Relaxed structures from a DFT study of interstitial O near the interface of SiO2 on 4H-SiC(11-20)

They can include metastable forms and reference structures, such as a clean host or a free molecule. Learned potentials proposed many of the starting structures, and made any amorphous part.

A periodic cell (C80H4O58Si106, charge -2), relaxed in r2SCAN:
248
Lattice="10.6618 0 0 0 10.0772 0 0.455 0.5969 26.1351" pbc="T T T"
C 8.101 2.106 0.497
Si 2.804 0.157 0.618
C 2.825 2.087 0.582
C 4.55 7.082 0.649
C 6.429 9.518 0.597
Si 8.129 0.201 0.702
Si 4.571 5.196 0.721
C 10.05 7.228 0.702
Si 6.338 7.623 0.655
C 1.079 9.524 0.711
Si 1.021 2.654 0.777
Si 6.331 2.724 0.765
C 0.94 4.545 0.77
C 6.336 4.595 0.806
Si 9.923 5.357 0.777
Si 1.175 7.676 0.901
Si 9.02 2.73 2.122
Si 5.454 0.148 2.151
Si 0.138 0.192 2.187
C 5.468 2.041 2.249
C 0.115 2.072 2.246
Si 3.705 2.681 2.191
C 3.689 4.562 2.234
C 9.022 4.6 2.239
C 7.261 7.109 2.195
Si 9.041 7.759 2.209
C 3.695 9.621 2.17
C 9.017 9.661 2.214
Si 1.911 5.186 2.299
Si 7.255 5.226 2.303
Si 3.709 7.715 2.258
C 1.978 7.047 2.377
C 1.087 9.691 3.644
Si 2.817 0.185 3.722
Si 8.108 0.215 3.75
C 2.817 2.075 3.739
C 8.135 2.103 3.699
C 9.867 7.038 3.682
C 6.348 9.618 3.704
Si 1.015 2.671 3.804
Si 6.363 2.69 3.78
C 1.024 4.551 3.814
C 6.357 4.578 3.809
Si 4.588 5.207 3.784
Si 9.906 5.195 3.785
C 4.633 7.104 3.765
Si 6.399 7.733 3.767
Si 0.992 7.761 3.899
Si 5.468 0.16 5.283
C 0.137 2.048 5.327
C 5.486 2.055 5.316
Si 3.711 2.683 5.292
Si 9.035 2.683 5.291
C 3.716 4.553 5.318
C 9.024 4.568 5.33
Si 1.94 5.184 5.34
Si 7.261 5.229 5.334
C 2.027 7.022 5.348
C 7.275 7.116 5.309
Si 3.721 7.711 5.309
Si 9.124 7.776 5.312
O 0.144 8.4 5.328
C 3.691 9.615 5.292
C 8.901 9.716 5.293
Si 0.138 10.163 5.308
Si 8.11 0.192 6.84
C 2.821 2.079 6.837
Si 6.38 7.728 6.839
Si 0.984 7.773 6.785
Si 2.82 0.188 6.86
C 8.13 2.082 6.858
Si 1.022 2.675 6.856
Si 6.362 2.694 6.857
C 1.03 4.561 6.879
C 6.362 4.581 6.871
Si 4.589 5.213 6.852
Si 9.906 5.188 6.879
C 9.867 7.025 6.949
C 4.607 7.105 6.856
C 6.342 9.619 6.851
C 1.088 9.712 6.967
Si 10.807 0.193 8.42
C 5.466 2.067 8.406
C 10.785 2.082 8.43
Si 3.689 2.696 8.374
Si 9.012 2.689 8.401
C 3.695 4.582 8.399
C 9.015 4.557 8.421
Si 1.914 5.228 8.396
Si 7.252 5.211 8.4
C 1.916 7.114 8.399
C 7.243 7.105 8.405
Si 3.685 7.726 8.371
Si 9.021 7.716 8.407
C 3.705 9.616 8.403
C 9.02 9.62 8.391
Si 5.466 10.244 8.387
C 2.79 2.063 9.914
C 8.119 2.058 9.948
Si 6.347 2.688 9.943
Si 4.584 5.21 9.927
Si 9.917 5.211 9.928
C 4.588 7.101 9.917
Si 1.036 7.731 9.921
Si 6.36 7.729 9.92
C 6.353 9.618 9.939
Si 2.791 10.243 9.921
Si 8.131 10.241 9.922
Si 1.014 2.7 9.953
C 1.033 4.585 9.958
C 6.36 4.577 9.95
C 9.923 7.106 9.956
C 1.014 9.625 9.974
Si 3.667 2.682 11.438
Si 3.701 7.715 11.434
C 5.444 2.068 11.498
C 10.774 2.083 11.533
Si 9.003 2.691 11.471
C 3.696 4.564 11.475
C 9.035 4.579 11.476
Si 1.929 5.217 11.481
Si 7.258 5.209 11.47
C 1.928 7.109 11.479
C 7.28 7.106 11.461
Si 9.054 7.736 11.474
C 3.68 9.606 11.475
C 9.01 9.623 11.479
Si 5.445 10.252 11.463
Si 10.786 10.258 11.493
C 2.735 2.036 12.93
C 4.649 7.038 12.917
C 8.082 2.048 13.016
Si 6.329 2.689 13.047
C 6.377 4.572 13.037
Si 4.596 5.161 13.009
Si 9.949 5.233 12.981
C 9.953 7.115 13.031
Si 1.073 7.746 13.02
Si 6.384 7.74 12.961
C 1 9.622 13.042
C 6.306 9.631 13.008
Si 2.766 10.233 13
Si 8.086 10.228 13
Si 1.017 2.727 13.072
C 1.081 4.624 13.068
Si 3.565 2.595 14.448
Si 3.856 7.681 14.408
Si 8.972 2.732 14.455
C 9.035 4.613 14.499
Si 7.283 5.302 14.508
C 7.261 7.162 14.518
Si 9.02 7.705 14.545
C 3.722 9.523 14.498
C 8.987 9.561 14.491
Si 10.698 10.218 14.532
C 5.353 2.04 14.581
C 10.717 2.039 14.606
C 3.722 4.5 14.604
Si 1.988 5.327 14.609
C 2.074 7.208 14.55
Si 5.449 10.222 14.591
H 8.494 9.938 15.394
H 2.873 2.088 15.649
O 0.959 5.06 15.847
O 4.753 7.264 15.755
O 3.056 9.481 15.828
O 5.472 2.697 15.898
O 6.432 5.012 15.879
Si 10.012 5.317 15.929
O 9.693 6.926 15.883
O 0.557 9.469 15.895
O 6.195 9.467 15.858
O 8.444 2.345 15.984
O 0.335 2.432 16.021
Si 4.984 4.288 15.995
Si 6.291 7.819 15.978
Si 1.781 8.408 15.967
Si 9.677 2.81 16.957
O 9.601 4.429 17.242
O 4.35 4.619 17.435
O 6.932 7.481 17.44
O 1.657 7.6 17.356
O 9.665 2.067 18.36
Si 7.162 8.122 18.919
Si 4.552 4.279 18.99
Si 1.73 7.792 18.95
O 8.604 8.878 18.97
O 3.308 8.038 19.22
O 5.858 9.062 19.154
O 3.984 2.817 19.293
O 6.121 4.305 19.353
O 0.63 8.919 19.353
O 3.712 10.434 19.615
O 1.401 6.471 19.839
Si 9.31 2.11 19.931
O 3.756 5.328 19.902
Si 4.407 9.025 19.861
Si 9.832 9.204 20.002
O 7.194 7.078 20.145
O 7.758 2.442 20.178
Si 3.297 1.742 20.253
O 1.704 1.982 20.254
O 9.689 0.656 20.475
O 10.169 3.205 20.744
Si 6.865 3.691 20.657
Si 2.47 5.704 20.799
Si 0.993 2.971 21.321
O 7.735 4.863 21.326
O 1.755 4.393 21.389
O 9.719 8.38 21.372
O 4.593 8.648 21.417
Si 7.17 6.348 21.593
O 5.778 3.256 21.742
O 3.719 1.771 21.805
O 3.014 6.618 22.022
O 5.648 6.355 22.152
Si 4.407 7.371 22.399
Si 4.999 2.207 22.68
O 8.106 7.003 22.727
O 1.022 2.295 22.793
Si 8.989 8.353 22.815
O 5.918 0.932 22.965
O 7.994 9.587 23.093
Si 7.21 0.67 23.916
O 8.088 2.038 23.894
O 4.412 7.897 23.91
O 10.143 8.285 23.938
O 4.531 2.903 24.037
O 10.045 3.769 24.025
Si 0.864 3.139 24.173
O 2.235 4.022 24.32
O 7.598 4.564 24.419
Si 8.649 3.305 24.748
Si 3.638 3.671 25.138
O 7.445 7.413 25.446
Si 3.96 8.355 25.393
Si 10.321 8.983 25.389
O 6.487 10.473 25.358
O 4.323 5.101 25.52
Si 7.77 5.791 25.508
O 0.982 9.963 25.471
O 3.881 9.997 25.465
O 9.157 10.116 25.494
O 0.763 2.466 25.635
H 6.012 2.887 25.735
O 9.382 5.644 25.664
O 2.469 7.754 25.692
H 1.927 5.549 26.043

A periodic cell (C80H4O58Si106, charge -2), relaxed in r2SCAN:
248
Lattice="10.6618 0 0 0 10.0772 0 0.455 0.5969 26.1351" pbc="T T T"
C 8.104 2.12 0.499
Si 2.805 0.158 0.616
C 2.82 2.083 0.575
C 4.551 7.081 0.644
Si 6.347 7.626 0.644
C 6.421 9.521 0.593
Si 8.123 0.212 0.688
Si 4.571 5.192 0.715
C 10.046 7.229 0.721
C 1.087 9.521 0.743
Si 1.017 2.643 0.776
Si 6.329 2.726 0.758
C 0.93 4.537 0.768
C 6.335 4.597 0.799
Si 9.917 5.361 0.783
Si 1.169 7.675 0.882
Si 9.02 2.743 2.137
Si 5.454 0.146 2.155
Si 0.127 0.174 2.221
C 5.46 2.032 2.233
Si 3.699 2.672 2.183
C 3.682 4.555 2.225
C 7.27 7.111 2.182
Si 3.712 7.715 2.246
Si 9.049 7.774 2.242
C 3.679 9.619 2.176
C 9.016 9.664 2.182
C 0.12 2.062 2.258
C 9.029 4.631 2.257
Si 1.909 5.171 2.288
Si 7.248 5.228 2.302
C 1.977 7.039 2.356
Si 2.802 0.167 3.738
Si 8.142 0.217 3.726
C 2.799 2.064 3.729
C 8.129 2.106 3.694
Si 6.375 7.72 3.741
C 1.043 9.613 3.741
C 6.362 9.618 3.71
Si 1.018 2.693 3.799
Si 6.349 2.683 3.765
C 1.02 4.572 3.811
C 6.341 4.552 3.784
Si 4.582 5.203 3.778
Si 9.907 5.236 3.814
C 4.604 7.102 3.75
C 9.91 7.127 3.782
Si 1.024 7.722 3.827
C 7.208 7.026 5.209
C 9.073 9.716 5.186
Si 0.149 0.187 5.287
Si 5.444 0.188 5.281
C 0.153 2.075 5.325
C 5.466 2.076 5.294
Si 3.697 2.692 5.29
Si 9.02 2.683 5.3
C 3.695 4.579 5.312
C 9.025 4.568 5.325
Si 1.923 5.211 5.341
Si 7.238 5.188 5.316
C 1.944 7.104 5.334
Si 3.72 7.725 5.312
C 3.678 9.616 5.272
Si 8.978 7.777 5.396
Si 2.802 0.161 6.837
C 2.818 2.056 6.834
C 8.135 2.056 6.837
C 4.605 7.111 6.842
Si 6.46 7.77 6.841
O 8.141 8.397 6.845
C 6.236 9.705 6.83
Si 8.132 10.164 6.84
Si 1.044 2.686 6.864
Si 6.367 2.675 6.854
C 1.052 4.554 6.873
C 6.358 4.563 6.865
Si 4.597 5.226 6.854
Si 9.938 5.188 6.862
C 10.022 7.026 6.853
Si 1.052 7.714 6.869
C 1.022 9.617 6.851
Si 8.98 7.773 8.302
C 0.152 2.081 8.409
C 5.463 2.077 8.413
Si 3.694 2.692 8.379
Si 9.017 2.678 8.378
C 3.699 4.579 8.396
C 9.028 4.564 8.399
Si 1.926 5.213 8.404
Si 7.242 5.187 8.415
C 1.941 7.107 8.414
Si 3.716 7.724 8.373
C 3.674 9.615 8.397
Si 0.148 10.268 8.415
Si 5.442 10.264 8.38
C 7.203 7.024 8.474
C 9.078 9.71 8.493
C 2.794 2.061 9.916
C 8.117 2.081 9.948
Si 1.021 2.7 9.95
Si 4.59 5.205 9.932
Si 9.915 5.23 9.916
C 4.584 7.098 9.926
C 9.918 7.114 9.922
Si 1.021 7.73 9.929
Si 6.362 7.714 9.935
C 6.351 9.618 9.93
Si 2.795 10.24 9.929
Si 8.139 10.267 9.949
Si 6.344 2.685 9.954
C 1.034 4.585 9.954
C 6.354 4.554 9.964
C 1.031 9.625 9.96
Si 3.671 2.679 11.442
Si 3.698 7.713 11.437
C 5.443 2.059 11.507
C 10.774 2.085 11.524
Si 9.003 2.701 11.467
C 3.696 4.562 11.477
C 9.038 4.586 11.471
Si 1.929 5.216 11.481
Si 7.258 5.209 11.471
C 1.926 7.107 11.478
C 7.281 7.105 11.477
Si 9.054 7.736 11.451
C 3.684 9.603 11.478
C 9.007 9.625 11.498
Si 5.45 10.245 11.463
Si 10.782 10.258 11.483
C 2.734 2.035 12.931
C 4.65 7.037 12.92
C 8.085 2.05 13.015
C 6.378 4.57 13.041
Si 4.598 5.16 13.01
Si 9.948 5.238 12.976
C 9.952 7.118 13.025
Si 1.069 7.746 13.017
Si 6.387 7.739 12.969
C 1 9.623 13.033
C 6.309 9.629 13.013
Si 2.767 10.232 13
Si 8.088 10.226 13.012
Si 1.017 2.727 13.067
Si 6.33 2.687 13.05
C 1.08 4.624 13.065
Si 3.564 2.594 14.448
Si 3.857 7.679 14.409
Si 8.972 2.734 14.452
C 9.037 4.614 14.498
Si 7.284 5.301 14.511
C 2.073 7.208 14.548
C 7.261 7.161 14.527
Si 9.021 7.706 14.541
C 3.723 9.521 14.499
C 8.987 9.561 14.503
Si 10.698 10.218 14.528
C 5.353 2.039 14.585
C 10.717 2.038 14.601
C 3.722 4.499 14.604
Si 1.988 5.327 14.606
Si 5.45 10.221 14.592
H 8.504 9.934 15.413
H 2.872 2.087 15.65
O 0.961 5.06 15.846
O 4.753 7.263 15.759
O 3.06 9.478 15.831
O 5.468 2.696 15.903
O 6.433 5.01 15.884
Si 10.015 5.318 15.925
O 9.698 6.928 15.881
O 0.563 9.474 15.892
O 6.192 9.467 15.864
O 8.447 2.347 15.984
O 0.338 2.432 16.017
Si 4.984 4.288 15.993
Si 6.291 7.819 15.981
Si 1.782 8.409 15.964
Si 9.681 2.813 16.952
O 9.605 4.431 17.241
O 4.349 4.621 17.436
O 6.93 7.484 17.448
O 1.658 7.604 17.357
O 9.671 2.069 18.357
Si 1.734 7.79 18.949
Si 7.163 8.13 18.921
Si 4.554 4.272 18.986
O 8.609 8.879 18.977
O 3.317 8.021 19.224
O 5.86 9.075 19.157
O 4.016 2.796 19.282
O 6.121 4.32 19.36
O 0.64 8.922 19.36
O 3.685 10.419 19.623
O 1.399 6.472 19.84
Si 9.311 2.111 19.924
O 3.742 5.299 19.909
Si 4.407 9.022 19.858
Si 9.839 9.207 20.005
Si 3.301 1.743 20.245
O 1.713 2.01 20.246
O 7.758 2.446 20.171
O 7.192 7.091 20.152
O 9.692 0.659 20.476
O 10.164 3.205 20.746
Si 6.871 3.697 20.654
Si 2.463 5.703 20.802
Si 0.989 2.98 21.321
O 7.744 4.868 21.322
O 1.734 4.408 21.413
O 9.732 8.386 21.38
O 4.601 8.647 21.416
Si 7.177 6.351 21.592
O 5.792 3.262 21.75
O 3.724 1.778 21.798
O 3.02 6.618 22.02
O 5.655 6.353 22.158
Si 4.413 7.369 22.393
Si 5.003 2.209 22.673
O 8.116 7.002 22.728
O 1.019 2.291 22.791
Si 8.995 8.354 22.816
O 5.92 0.932 22.961
O 7.995 9.586 23.09
Si 7.21 0.668 23.912
O 8.086 2.039 23.898
O 4.414 7.897 23.907
O 4.528 2.898 24.034
O 10.046 3.773 24.027
O 10.143 8.286 23.952
Si 0.861 3.135 24.169
O 2.231 4.019 24.322
O 7.601 4.569 24.412
Si 8.648 3.31 24.744
Si 3.637 3.667 25.131
O 7.44 7.416 25.43
Si 3.963 8.355 25.386
Si 10.3 8.985 25.404
O 6.477 10.474 25.353
O 4.32 5.098 25.516
Si 7.767 5.795 25.5
O 0.958 9.971 25.515
O 3.873 9.995 25.463
O 9.135 10.119 25.477
O 0.758 2.46 25.634
H 6.022 2.893 25.719
O 9.379 5.651 25.669
O 2.469 7.753 25.685
H 1.916 5.532 26.037

A periodic cell (C80H4O58Si106), relaxed in r2SCAN:
248
Lattice="10.6618 0 0 0 10.0772 0 0.455 0.5969 26.1351" pbc="T T T"
C 8.134 2.098 0.501
Si 2.845 0.134 0.57
C 2.855 2.058 0.562
C 4.59 7.056 0.633
Si 6.38 7.606 0.637
C 6.461 9.501 0.58
Si 8.157 0.195 0.682
Si 1.051 2.617 0.746
Si 6.362 2.707 0.749
Si 4.603 5.168 0.698
C 10.084 7.205 0.711
C 1.119 9.492 0.666
C 0.962 4.51 0.755
C 6.368 4.578 0.796
Si 9.952 5.335 0.766
Si 1.212 7.647 0.844
Si 5.496 0.132 2.126
Si 0.165 0.151 2.121
Si 9.053 2.714 2.118
C 3.725 9.595 2.138
C 0.15 2.034 2.233
C 5.495 2.021 2.238
Si 3.728 2.647 2.163
C 3.714 4.529 2.218
C 7.305 7.091 2.198
Si 3.756 7.69 2.217
Si 9.081 7.756 2.208
C 9.055 9.644 2.196
C 9.056 4.605 2.253
Si 1.94 5.136 2.265
Si 7.278 5.208 2.29
C 2.018 7.004 2.328
C 1.079 9.573 3.612
Si 2.853 0.145 3.682
Si 8.176 0.184 3.732
C 2.823 2.038 3.716
C 8.164 2.076 3.708
C 4.649 7.074 3.743
Si 6.415 7.717 3.741
C 6.42 9.602 3.685
Si 1.037 2.656 3.777
Si 6.381 2.671 3.767
C 1.037 4.535 3.797
C 6.377 4.559 3.799
Si 4.603 5.178 3.763
Si 9.933 5.196 3.797
C 9.941 7.102 3.769
Si 1.07 7.687 3.772
Si 0.185 0.124 5.119
Si 5.54 0.159 5.237
C 3.806 9.584 5.192
C 0.152 2.015 5.306
C 5.492 2.052 5.301
Si 3.703 2.667 5.277
Si 9.043 2.679 5.29
C 3.708 4.554 5.304
C 9.037 4.572 5.328
Si 1.926 5.155 5.327
Si 7.257 5.201 5.33
C 1.958 7.047 5.297
C 7.27 7.101 5.304
Si 3.737 7.698 5.27
Si 9.045 7.729 5.309
C 9.054 9.62 5.296
C 1.244 9.469 6.466
Si 2.936 10.209 6.708
C 2.809 2.029 6.813
Si 4.577 5.205 6.849
C 4.587 7.104 6.836
Si 1.061 7.656 6.813
Si 6.365 7.739 6.836
C 6.375 9.628 6.826
Si 8.159 0.195 6.854
C 8.142 2.087 6.855
Si 0.991 2.59 6.916
Si 6.354 2.691 6.853
C 1.019 4.537 6.88
C 6.354 4.583 6.866
Si 9.911 5.206 6.871
C 9.919 7.117 6.863
O 0.749 0.314 7.404
C 5.448 2.078 8.398
Si 3.661 2.687 8.369
Si 8.95 2.77 8.438
C 3.675 4.582 8.39
C 8.985 4.638 8.411
Si 1.897 5.211 8.415
Si 7.218 5.245 8.404
C 1.899 7.124 8.406
C 7.232 7.135 8.39
Si 3.68 7.736 8.37
Si 9.016 7.75 8.409
C 3.658 9.624 8.358
Si 5.447 10.26 8.374
C 8.944 9.642 8.459
C 10.688 2.217 8.573
Si 10.578 0.358 8.758
C 2.75 2.095 9.914
C 6.331 4.606 9.947
Si 4.555 5.224 9.936
Si 9.891 5.247 9.948
C 4.561 7.118 9.909
C 9.895 7.138 9.95
Si 6.335 7.75 9.926
C 6.287 9.638 9.946
Si 2.747 10.28 9.914
C 8.066 2.098 9.969
Si 6.302 2.716 9.96
Si 0.983 2.775 10.035
C 1.015 4.643 9.987
Si 1 7.759 9.954
C 0.965 9.652 10.05
Si 8.039 10.276 9.979
Si 3.675 7.747 11.442
C 5.405 2.098 11.506
Si 3.632 2.71 11.455
Si 8.967 2.725 11.504
C 3.667 4.593 11.481
C 9.007 4.613 11.482
Si 7.227 5.238 11.482
Si 1.908 5.26 11.514
C 1.902 7.148 11.489
C 7.249 7.136 11.459
Si 9.019 7.77 11.489
C 3.634 9.637 11.465
C 8.966 9.66 11.505
Si 5.394 10.283 11.481
C 10.741 2.119 11.583
Si 10.749 10.293 11.586
C 2.703 2.068 12.941
C 4.618 7.07 12.918
C 8.049 2.082 13.037
C 6.349 4.603 13.04
Si 4.568 5.191 13.025
Si 9.921 5.265 13.001
C 9.923 7.149 13.033
Si 1.044 7.777 13.047
Si 6.352 7.771 12.972
C 6.266 9.662 13.014
Si 2.732 10.265 13.016
Si 8.044 10.262 13.037
Si 6.296 2.72 13.064
Si 0.988 2.763 13.119
C 1.054 4.66 13.085
C 0.968 9.651 13.094
Si 3.826 7.711 14.42
Si 3.537 2.626 14.466
Si 8.942 2.765 14.484
C 9.007 4.644 14.51
Si 7.257 5.333 14.519
C 7.231 7.192 14.518
C 3.69 9.552 14.504
C 8.953 9.593 14.519
C 5.323 2.07 14.592
C 10.692 2.072 14.642
C 3.695 4.531 14.615
Si 1.962 5.36 14.635
C 2.045 7.237 14.561
Si 8.989 7.736 14.561
Si 10.665 10.25 14.589
Si 5.413 10.252 14.609
H 8.455 9.957 15.425
H 2.836 2.117 15.66
O 4.727 7.292 15.757
O 3.014 9.52 15.822
O 5.443 2.725 15.905
O 6.405 5.041 15.883
O 0.929 5.086 15.861
O 9.668 6.955 15.886
O 0.518 9.485 15.94
O 6.166 9.495 15.863
O 8.415 2.377 16.006
O 0.305 2.467 16.048
Si 4.959 4.316 16.014
Si 9.983 5.345 15.952
Si 6.265 7.846 15.989
Si 1.753 8.433 15.991
Si 9.647 2.839 16.988
O 9.565 4.46 17.259
O 6.924 7.502 17.434
O 1.661 7.6 17.361
O 4.329 4.639 17.453
O 9.652 2.08 18.375
Si 7.167 8.135 18.918
Si 4.551 4.251 18.998
Si 1.746 7.772 18.961
O 8.618 8.874 18.963
O 3.334 7.984 19.219
O 5.863 9.076 19.156
O 4.04 2.758 19.255
O 6.122 4.305 19.351
O 0.653 8.907 19.363
O 3.654 10.387 19.615
O 1.403 6.452 19.841
Si 9.303 2.091 19.948
O 3.732 5.249 19.94
Si 4.407 9.007 19.854
Si 9.848 9.19 19.997
O 7.203 7.082 20.136
Si 3.302 1.725 20.225
O 1.719 2.027 20.226
O 7.748 2.413 20.189
O 9.702 0.638 20.48
Si 6.872 3.681 20.647
O 10.154 3.183 20.772
Si 2.454 5.684 20.818
Si 0.989 2.969 21.317
O 7.756 4.851 21.306
O 1.71 4.406 21.447
O 9.729 8.357 21.366
O 4.607 8.635 21.412
Si 7.181 6.331 21.568
O 3.733 1.759 21.779
O 5.795 3.259 21.752
O 3.018 6.608 22.027
O 5.656 6.32 22.122
Si 4.426 7.343 22.369
Si 5.012 2.188 22.649
O 8.101 6.981 22.726
O 1.041 2.258 22.782
Si 8.997 8.32 22.799
O 5.933 0.912 22.947
O 8.022 9.564 23.106
Si 7.22 0.65 23.889
O 8.109 2.011 23.903
O 4.469 7.854 23.894
O 10.145 8.232 23.941
O 4.552 2.858 24.031
O 10.076 3.752 24.032
Si 0.889 3.103 24.151
O 2.252 3.996 24.326
O 7.623 4.542 24.415
Si 8.676 3.285 24.726
Si 3.666 3.644 25.108
O 6.513 10.451 25.349
O 7.488 7.398 25.445
Si 4.005 8.322 25.354
Si 10.342 8.952 25.365
O 1.03 9.903 25.434
O 3.917 9.962 25.434
O 4.352 5.071 25.51
Si 7.8 5.773 25.486
O 9.21 10.106 25.5
O 0.789 2.421 25.62
H 6.046 2.863 25.721
O 9.409 5.624 25.666
O 2.519 7.706 25.67
H 1.944 5.509 26.023

A periodic cell (C80H4O58Si106), relaxed in r2SCAN:
248
Lattice="10.6618 0 0 0 10.0772 0 0.455 0.5969 26.1351" pbc="T T T"
C 8.109 2.117 0.504
Si 2.798 0.163 0.613
C 2.827 2.084 0.576
Si 6.341 7.629 0.645
C 6.412 9.526 0.592
Si 8.119 0.214 0.69
Si 6.334 2.729 0.749
Si 4.572 5.195 0.704
C 4.549 7.085 0.65
C 10.05 7.222 0.728
C 1.085 9.515 0.747
Si 1.026 2.638 0.76
C 0.936 4.534 0.768
C 6.339 4.601 0.797
Si 9.924 5.354 0.77
Si 1.173 7.671 0.88
Si 5.431 0.157 2.131
Si 9.032 2.73 2.12
Si 0.131 0.173 2.217
C 5.465 2.045 2.239
Si 3.701 2.677 2.175
C 3.687 4.561 2.225
C 7.271 7.11 2.202
Si 3.71 7.725 2.24
Si 9.047 7.772 2.219
C 3.655 9.629 2.19
C 9.019 9.659 2.203
C 0.132 2.056 2.253
C 9.033 4.622 2.253
Si 1.911 5.163 2.282
Si 7.256 5.228 2.288
C 1.977 7.035 2.367
Si 8.095 0.195 3.706
C 2.811 2.077 3.747
C 8.146 2.087 3.695
Si 6.374 7.735 3.741
C 6.353 9.616 3.666
Si 2.801 0.187 3.763
Si 1.017 2.671 3.798
Si 6.374 2.693 3.754
C 1.019 4.557 3.816
C 6.354 4.581 3.791
Si 4.587 5.226 3.756
Si 9.912 5.207 3.798
C 4.607 7.118 3.758
C 9.909 7.112 3.777
Si 1.031 7.718 3.823
C 1.02 9.607 3.78
Si 5.526 0.173 5.234
C 8.896 9.605 5.245
Si 10.639 0.129 5.25
C 0.124 2.022 5.32
C 5.513 2.069 5.288
Si 9.025 2.684 5.283
Si 3.758 2.753 5.259
C 3.713 4.621 5.29
C 9.015 4.567 5.319
Si 1.921 5.195 5.337
Si 7.24 5.202 5.325
C 1.921 7.104 5.35
C 7.229 7.096 5.297
Si 3.707 7.731 5.309
Si 8.991 7.716 5.302
C 3.771 9.622 5.261
Si 8.102 0.166 6.837
O 1.63 0.33 6.829
Si 3.218 0.345 6.83
C 8.139 2.059 6.834
C 2.994 2.21 6.83
C 4.586 7.11 6.84
Si 6.354 7.729 6.841
C 6.344 9.621 6.828
Si 1.091 2.59 6.859
Si 6.371 2.688 6.852
C 1.036 4.534 6.869
C 6.357 4.574 6.862
Si 4.589 5.221 6.851
Si 9.907 5.168 6.859
C 9.862 7.062 6.852
Si 0.973 7.652 6.869
C 0.586 9.465 6.852
C 10.786 2.025 8.405
C 5.507 2.071 8.414
Si 9.022 2.679 8.388
Si 3.753 2.753 8.403
C 3.716 4.619 8.412
C 9.018 4.563 8.399
Si 1.922 5.197 8.402
Si 7.242 5.2 8.401
C 1.918 7.104 8.396
C 7.225 7.092 8.387
Si 3.701 7.73 8.372
Si 8.99 7.709 8.398
C 3.761 9.62 8.399
C 8.896 9.594 8.429
Si 5.519 10.251 8.419
Si 10.633 10.206 8.45
C 2.804 2.074 9.892
C 8.132 2.062 9.942
Si 1.018 2.678 9.943
C 1.03 4.569 9.943
C 6.364 4.582 9.95
Si 4.592 5.227 9.947
Si 9.917 5.201 9.927
C 4.585 7.113 9.913
C 9.914 7.099 9.925
Si 1.026 7.725 9.931
Si 6.359 7.727 9.932
C 1.004 9.617 9.918
Si 2.79 10.26 9.898
Si 6.366 2.694 9.96
C 6.339 9.614 9.967
Si 8.088 10.244 9.965
Si 3.671 2.685 11.443
Si 3.694 7.722 11.438
C 5.447 2.07 11.496
C 10.783 2.078 11.519
Si 9.013 2.69 11.475
C 3.697 4.567 11.472
C 9.039 4.578 11.467
Si 1.928 5.208 11.483
Si 7.262 5.209 11.479
C 1.922 7.103 11.464
C 7.278 7.105 11.456
Si 9.049 7.734 11.471
C 3.658 9.612 11.458
C 9.009 9.62 11.476
Si 5.425 10.255 11.48
Si 10.785 10.257 11.484
C 2.738 2.038 12.924
C 4.644 7.041 12.909
C 8.087 2.049 13.008
C 6.378 4.573 13.033
Si 4.596 5.163 13.017
Si 9.951 5.231 12.983
C 9.951 7.114 13.017
Si 1.07 7.743 13.02
Si 6.38 7.741 12.967
C 0.995 9.619 13.022
C 6.299 9.632 13.007
Si 2.759 10.236 13
Si 8.081 10.228 13.007
Si 1.021 2.725 13.073
Si 6.332 2.69 13.055
C 1.081 4.622 13.059
Si 3.854 7.683 14.41
Si 3.567 2.596 14.451
Si 8.974 2.733 14.456
C 9.036 4.612 14.492
Si 7.285 5.301 14.512
C 2.072 7.207 14.541
C 7.258 7.161 14.514
Si 9.018 7.703 14.543
C 3.717 9.524 14.493
C 8.984 9.559 14.487
Si 10.694 10.218 14.526
C 5.356 2.041 14.584
C 10.72 2.037 14.6
C 3.724 4.5 14.602
Si 1.991 5.326 14.611
Si 5.445 10.223 14.601
H 8.495 9.934 15.394
H 2.864 2.081 15.642
O 4.754 7.261 15.747
O 0.959 5.054 15.839
O 3.054 9.477 15.82
O 5.464 2.695 15.899
O 6.433 5.007 15.876
Si 10.014 5.313 15.931
O 9.699 6.924 15.869
O 0.556 9.465 15.879
O 6.193 9.464 15.857
O 8.446 2.34 15.977
O 0.335 2.429 16.01
Si 4.983 4.288 16.005
Si 6.291 7.816 15.987
Si 1.779 8.404 15.971
Si 9.679 2.803 16.958
O 9.599 4.423 17.235
O 4.348 4.624 17.439
O 6.937 7.475 17.44
O 1.655 7.595 17.354
O 9.671 2.057 18.355
Si 7.166 8.118 18.924
Si 4.552 4.273 18.995
Si 1.735 7.783 18.953
O 8.613 8.865 18.972
O 5.861 9.059 19.147
O 3.316 8.021 19.214
O 4.002 2.801 19.28
O 6.122 4.313 19.355
O 0.638 8.914 19.355
O 3.701 10.419 19.617
O 1.401 6.465 19.842
Si 9.309 2.1 19.927
O 3.751 5.307 19.916
Si 4.409 9.016 19.853
Si 9.84 9.198 20.001
Si 3.298 1.737 20.238
O 1.707 1.992 20.241
O 7.757 2.436 20.168
O 7.194 7.081 20.156
O 9.688 0.648 20.477
Si 6.873 3.689 20.649
O 10.162 3.197 20.745
Si 2.464 5.697 20.806
Si 0.99 2.97 21.31
O 7.743 4.857 21.329
O 1.742 4.394 21.412
O 9.732 8.377 21.38
O 4.601 8.639 21.411
Si 7.177 6.34 21.594
O 5.795 3.252 21.748
O 3.715 1.776 21.797
O 3.017 6.609 22.03
O 5.658 6.347 22.169
Si 4.413 7.361 22.385
Si 4.999 2.202 22.66
O 8.114 6.989 22.741
O 1.018 2.285 22.788
Si 8.995 8.341 22.811
O 5.91 0.921 22.961
O 8.001 9.573 23.109
Si 7.2 0.658 23.9
O 8.085 2.024 23.91
O 4.417 7.895 23.906
O 4.537 2.887 24.036
O 10.049 3.772 24.037
O 10.14 8.272 23.958
Si 0.864 3.127 24.158
O 2.229 4.018 24.332
O 7.597 4.56 24.419
Si 8.649 3.302 24.73
Si 3.643 3.665 25.114
O 7.447 7.42 25.45
Si 3.964 8.356 25.374
Si 10.303 8.976 25.396
O 6.477 10.466 25.355
O 4.323 5.096 25.517
Si 7.77 5.796 25.487
O 0.962 9.959 25.523
O 3.874 9.995 25.476
O 9.142 10.106 25.505
O 0.764 2.451 25.631
H 6.023 2.88 25.721
O 9.38 5.654 25.668
O 2.475 7.746 25.696
H 1.922 5.528 26.035
